First-principles data

| Formula | Space group | Functional | Bulk modulus [GPa] |
|---|---|---|---|
| IrNi₃Sc₂ | R-3m | DFT (r2SCAN) | 177 |